With DFT-r2SCAN, we obtain for selenium-site germanium (Ge_Se) in sphalerite ZnSe a distance from the Ge atom to its nearest neighbour, Zn (charge +2) of 2.41 Å, a displacement of the Ge atom from the lattice site (charge +2) of 1.59 Å, a distance from the Ge atom to its nearest neighbour, Zn (charge -1) of 2.32 Å and a displacement of the Ge atom from the lattice site (charge -1) of 0.10 Å.
With DD-RSH-CAM, we obtain for tellurium-site germanium (Ge_Te) in zinc-blende ZnTe a distance from the Ge atom to its nearest neighbour, Zn (charge +1) of 2.46 Å, a displacement of the Ge atom from the lattice site (charge +1) of 0.53 Å, a distance from the Ge atom to its nearest neighbour, Zn (charge 0) of 2.42 Å, a displacement of the Ge atom from the lattice site (charge 0) of 0.29 Å, a distance from the Ge atom to its nearest neighbour, Zn (charge -1) of 2.39 Å and a displacement of the Ge atom from the lattice site (charge -1) of 0.11 Å.